Simulation summary

* bare Si(100), with buckled dimers (p(2×2)), C atom (bonded to 3 H and Si; one of 3 alike) of intact adsorbed SiHMe3, coverage 0.85 per nm²: PBEsol ΔSCF on r2SCAN+rVV10 geometries (remark: not checked against measurements) core-level C 1s binding-energy shift (relative to C bonded to 3 H and Si in gaseous SiHMe3) -0.48 eV
* Ru(0001)-(2×2) with 0.25 ML of O in hcp sites, C atom (bonded to 3 H and C; one of 2 alike) of intact adsorbed Ru(EtCp)2, coverage 0.99 per nm²: PBEsol ΔSCF on r2SCAN+rVV10 geometries (remark: not checked against measurements; the hole is probably overscreened in this small cell) core-level C 1s binding-energy shift (relative to C bonded to 3 H and C in gaseous Ru(EtCp)2, after adding the adsorbate-free surface's work function) -0.18 eV
* hydroxyl-covered (0001) face of alpha-Al₂O₃ bearing 15.3 bridged OH groups per square nanometre, C atom (in C12H30HfN3; bonded to 3 H and C; one of 6 alike) of the adsorbed product of the step O-H* + Hf(NEt2)4 → O-Hf(NEt2)3* + HNEt2, coverage 0.73 per nm²: HSE06 ΔSCF on r2SCAN+rVV10 geometries (remark: not checked against measurements; the product may have lower forms) core-level C 1s binding-energy shift (relative to C bonded to 3 H and C in gaseous Hf(NEt2)4) -1.30 eV
* bare Mo(110) surface, C atom (in CH3; bonded to 3 H, and to 3 Mo of the surface) of the adsorbed product of the step OMe* → O* + CH3* (earlier: OMe is adsorbed alone), coverage 0.89 per nm²: RPBE ΔSCF on r2SCAN+rVV10 geometries (remark: not checked against measurements; the product may have lower forms) core-level C 1s binding-energy shift (relative to C bonded to 3 H and O in gaseous MeOH, after adding the adsorbate-free surface's work function) -3.81 eV
* dried amorphous SiO₂ substrate with exposed, strained silicon sites and 1.4 × 10¹⁴ free OH groups per cm², C atom (bonded to 2 H and 2 C; the higher in binding energy of 2 such) of intact adsorbed BuSH, coverage 0.69 per nm²: HSE06 ΔSCF on r2SCAN+rVV10 geometries (remark: not checked against measurements; one small patch, and a learned potential made the glass; the surface is metastable, as it has a lower form) core-level C 1s binding-energy shift (relative to C bonded to 2 H and 2 C in gaseous BuSH, 1.52 and 1.53 Å from its heavy neighbours) 0.58 eV
* bare TiN(100), C atom (in C3H5O2; bonded to 3 H and C) of reacted EtCOOH (split into C3H5O2 (on Ti) and H (on Ti)), coverage 0.86 per nm²: PBEsol ΔSCF on r2SCAN+rVV10 geometries (remark: not checked against measurements; other products may be lower; the hole is probably overscreened in this small cell; a charge-transfer final state, so the main line may lie higher) core-level C 1s binding-energy shift (relative to C bonded to 3 H and C in gaseous EtCOOH, after adding the adsorbate-free surface's work function) -1.99 eV
* bare (101) surface of anatase TiO₂, C atom (in C2H6N; bonded to 3 H and N; one of 2 alike) of the adsorbed product of the step Hf(NMe2)4 → Hf(NMe2)3* + NMe2*, coverage 0.86 per nm²: r2SCAN ΔSCF on r2SCAN+rVV10 geometries (remark: not checked against measurements; the product may have lower forms) core-level C 1s binding-energy shift (relative to C bonded to 3 H and N in gaseous Hf(NMe2)4) -0.48 eV, initial-state part of the C 1s shift (relative to C bonded to 3 H and N in gaseous Hf(NMe2)4) 0.88 eV, final-state (screening) part of the C 1s shift (relative to C bonded to 3 H and N in gaseous Hf(NMe2)4) -1.36 eV
* adsorbate-free CoSi₂(111) cut to expose an intact Si-Co-Si sandwich layer, C atom (bonded to 3 H and N; one of 2 alike) of intact adsorbed SiMe3(NMe2), coverage 0.91 per nm²: r2SCAN ΔSCF on r2SCAN+rVV10 geometries (remark: not checked against measurements) core-level C 1s binding-energy shift (relative to C bonded to 3 H and N in gaseous SiMe3(NMe2), after adding the adsorbate-free surface's work function) -0.28 eV, initial-state part of the C 1s shift (relative to C bonded to 3 H and N in gaseous SiMe3(NMe2), after adding the adsorbate-free surface's work function) 1.90 eV, final-state (screening) part of the C 1s shift (relative to C bonded to 3 H and N in gaseous SiMe3(NMe2), after adding the adsorbate-free surface's work function) -2.18 eV
* clean (001) face of TiSi₂ in the C54 structure, C atom (in C4H10Ga; bonded to 2 H, C and Ga, and to Ti of the surface) of reacted GaEt3 (split into C4H10Ga (on Si and Ti) and C2H5 (on Si and Ti)), coverage 0.64 per nm²: RPBE ΔSCF on r2SCAN+rVV10 geometries (remark: not checked against measurements; the thin slab distorts; the surface is metastable, as it has a lower form; other products may be lower) core-level C 1s binding-energy shift (relative to C bonded to 2 H, C and Ga in gaseous GaEt3, after adding the adsorbate-free surface's work function) -1.20 eV
* HfO₂ (amorphous, 6.7 surface OH per nm²), C atom (bonded to 2 H, N and C; one of 2 alike) of intact adsorbed trimethyl(pyrrolidino)silane, coverage 0.84 per nm²: r2SCAN ΔSCF on r2SCAN+rVV10 geometries (remark: not checked against measurements; one small patch, and a learned potential made the glass) core-level C 1s binding-energy shift (relative to C bonded to 2 H, N and C in gaseous SiMe3(NC4H8)) -1.11 eV, initial-state part of the C 1s shift (relative to C bonded to 2 H, N and C in gaseous SiMe3(NC4H8)) 0.11 eV, final-state (screening) part of the C 1s shift (relative to C bonded to 2 H, N and C in gaseous SiMe3(NC4H8)) -1.22 eV
* clean RuAl(110) slab, C atom (in C8H10O2Ru; bonded to O and Ru, and to 2 Ru and Al of the surface; one of 2 alike) of reacted tricarbonyl(2,3-dimethylbutadiene)ruthenium (split into C8H10O2Ru (on Al and Ru) and CO (on Ru)), coverage 1.00 per nm²: PBEsol ΔSCF on r2SCAN+rVV10 geometries (remark: not checked against measurements; other products may be lower) core-level C 1s binding-energy shift (relative to C bonded to O and Ru in gaseous Ru(dmbd)(CO)3, after adding the adsorbate-free surface's work function) -2.80 eV
* bare W(110) surface, C atom (in C4F3; bonded to F and 2 C, and to W of the surface) of reacted hexafluorobutadiene (split into 3 × F (on W) and C4F3 (on W)), coverage 0.88 per nm²: PBEsol ΔSCF on r2SCAN+rVV10 geometries (remark: not checked against measurements; other products may be lower) core-level C 1s binding-energy shift (relative to C bonded to 2 C and F in gaseous C4F6, after adding the adsorbate-free surface's work function) -2.88 eV
* pristine am-InGaZnO₄ surface, C atom (in C6H15InN; bonded to 2 H, N and C) of reacted (3-dimethylaminopropyl)dimethylindium (split into C6H15InN (on O) and CH3 (on In)), coverage 0.86 per nm²: HSE06 ΔSCF on r2SCAN+rVV10 geometries (remark: not checked against measurements; one small patch, and a learned potential made the glass; other products may be lower) core-level C 1s binding-energy shift (relative to C bonded to 2 H, N and C in gaseous InMe2(dmp)) 0.10 eV
* bare Ir(111), C atom (bonded to 3 C, and to Ir of the surface) of intact adsorbed (1,3-cyclohexadiene)(methylcyclopentadienyl)iridium, coverage 0.98 per nm²: PBEsol ΔSCF on r2SCAN+rVV10 geometries (remark: not checked against measurements; partly dissociated, with a bond stretched by over 18%) core-level C 1s binding-energy shift (relative to C bonded to 3 C and Ir in gaseous Ir(MeCp)(chd), after adding the adsorbate-free surface's work function) -0.23 eV
* bare Rh(111) surface, C atom (bonded to 3 F and C; C-F 1.34 to 1.35 Å, C-C 1.51 Å) of intact adsorbed hexafluoroacetylacetone (enol), coverage 1.01 per nm²: PBEsol ΔSCF on r2SCAN+rVV10 geometries (remark: not checked against measurements) core-level C 1s binding-energy shift (relative to C bonded to 3 F and C in gaseous Hhfac, 1.34, 1.34, 1.34 and 1.52 Å from its heavy neighbours, after adding the adsorbate-free surface's work function) -2.28 eV
* β-Si₃N₄(0001) slab terminated by 6.0 NH₂ and 6.0 NH per square nanometer of surface, C atom (in C7H13N2Zr; bonded to 3 H and N; one of 2 alike) of the adsorbed product of the step N-Zr(C5H5)(NMe2)2* + NH3 → N-Zr(C5H5)(NH2)(NMe2)* + HNMe2 (earlier: ZrCp(NMe2)3 binds at N-H and loses NMe2 as HNMe2), coverage 0.67 per nm²: HSE06 ΔSCF on r2SCAN+rVV10 geometries (remark: not checked against measurements; the product may have lower forms) core-level C 1s binding-energy shift (relative to C bonded to 3 H and N in gaseous ZrCp(NMe2)3) -1.14 eV
* clean GaN(10-10) slab, C atom (in C4H12NSi; bonded to 3 H and Si; one of 2 alike) of reacted SiMe3(NMe2) (split into C4H12NSi (on Ga and N) and CH3 (on Ga)), coverage 1.01 per nm²: PBEsol ΔSCF on r2SCAN+rVV10 geometries (remark: not checked against measurements; other products may be lower) core-level C 1s binding-energy shift (relative to C bonded to 3 H and Si in gaseous SiMe3(NMe2)) -0.35 eV
* SiO₂ on 4H-SiC(0001) and (000-1), added C atom (bonded to 2 C at 1.38 to 1.45 Å and 1 Si at 1.86 Å; 2.4 Å into the 4H-SiC from the interface at the C face (000-1) of 4H-SiC) at interstitial C (charge 0; 2.4 Å into the 4H-SiC from the interface at the C face (000-1) of 4H-SiC) in a stack: PBEsol ΔSCF on HSE06 geometries (remark: atoms' shifts narrowly missed their lab check; one small model of the interface) core-level C 1s binding-energy shift (relative to the mean line inside the 4H-SiC without the defect) 0.99 eV, initial-state part of the C 1s shift (relative to the mean line inside the 4H-SiC without the defect) 1.12 eV, final-state (screening) part of the C 1s shift (relative to the mean line inside the 4H-SiC without the defect) -0.13 eV
* monoclinic zirconium oxide, C–C defect pair (C_O–C_O), charge +2, on the O site with 3 Zr at 2.05 to 2.16 Å, atom: C with 1 C at 1.25 Å and 3 Zr at 2.38 to 2.72 Å, part of the defect: PBEsol ΔSCF on r2SCAN geometries (remark: such values missed their lab check; less sure, as charge may have moved towards the hole) core-level C 1s binding-energy shift (relative to interstitial C at charge +4) -7.46 eV
* clean (010)-oriented NiSi surface (Pnma convention, b shorter than a and c), C atom (in C4F6, which has no bond to the surface; bonded to F and 2 C; one of 2 alike) of reacted octafluorocyclobutane (split into C4F6 (with no bond to the surface) and 2 × F (on Si)), coverage 0.89 per nm²: PBEsol ΔSCF on r2SCAN+rVV10 geometries (remark: not checked against measurements; the thin slab distorts; the surface is metastable, as it has a lower form; other products may be lower; a charge-transfer final state, so the main line may lie higher) core-level C 1s binding-energy shift (relative to C bonded to 2 F and 2 C in gaseous C4F8, after adding the adsorbate-free surface's work function) -4.81 eV
* AlN(10-10), with one NH2 on each top Al and one H on each top N, C atom (in C4H10AlO; bonded to 3 H and C; one of 2 alike) of the adsorbed product of the step N-H* + AlMe2(OiPr) → N-AlMe(OiPr)* + CH4, coverage 1.08 per nm²: HSE06 ΔSCF on r2SCAN+rVV10 geometries (remark: not checked against measurements; the product may have lower forms) core-level C 1s binding-energy shift (relative to C bonded to 3 H and C in gaseous AlMe2(OiPr)) -1.01 eV
* 4H-carborundum, O-for-C substitution, 4H polytype, charge 0, on the C site with 4 Si at 1.89 Å, atom: C with 4 Si at 1.90 to 1.91 Å, 3.1 Å from the defect: HSE06 ΔSCF on r2SCAN geometries (remark: such values missed their lab check) core-level C 1s binding-energy shift (relative to the same site in the perfect crystal) 0.33 eV, core-level C 1s binding-energy shift (relative to the mean over C's sites in the perfect crystal) 0.30 eV